Compound, Space group, Case, Functional, "Distance from the Sc atom to its nearest neighbour, P (charge 0) [Å]", Displacement of the Sc atom from the lattice site (charge 0) [Å]
Ga3AlP4, P-43m, "Sc incorporated on the Al sublattice, atomically ordered alloy", DD-RSH-CAM, 2.51, 0.01